Simulation summary

Within PBE, rhombohedral CdSnF₆ (#148) is found to have a computed band gap of 3.82 eV.
monoclinic HfNbTe₄ (#10) was studied in rev-vdW-DF2, where its formation energy equals -0.60 eV per atom.
A 2D sheet of NbWS₄ was studied in rSCAN, where its work function equals 6.11 eV.
Within PBEsol, Pb2AlNbO6 (P4/mmm) (remark: doubtful) is found to have a mean electron effective mass of 0.40 electron masses.
monoclinic In₂SbBi (#11) (+0.8% equibiaxial strain in (001)) was studied in PBEsol (remark: doubtful), where its energy relative to the unstrained cell equals 0.538 meV/atom.
Within PET-OMat-S (machine-learned potential), orthorhombic Ba₂Zr₂Se₃Te₃ (#38) is found to have a formation energy of -1.39 eV per atom.
Within PBEsol, hexagonal Os (#194) (at p = 7.5 GPa) is found to have a density of states within about 0.2 eV of the Fermi level of 0.566 states/eV per atom and a mean Fermi velocity of 8.222 10⁵ m/s.
hexagonal CaZrCo₁₀ (#191) was studied in PET-OMat-S (machine-learned potential), where its formation energy equals -0.01 eV per atom.